- CaIrAl4Si2 in P4/mmm: r2SCAN bulk modulus 102 GPa